Simulation summary

r2SCAN meta-GGA gives the amorphous Ta0.7Ti0.3O2.35/GaN insulator-semiconductor interface (remark: a learned potential made the glass) an insulator density of 5.950 g/cm^3 and a gate dielectric optical permittivity ε_opt of 4.179.